We ran ωB97X-D3(BJ) on an intermediate in the gas-phase ligand-exchange reaction ScBr₃ + BCl₃ → ScBr₂Cl + BBrCl₂ (singlet state, old and new bonds both present) and found that its distance between the B and Br atoms that become bonded in the reaction is 2.12 Å and its Mayer bond order of the new B–Br bond made by the reaction is 0.85.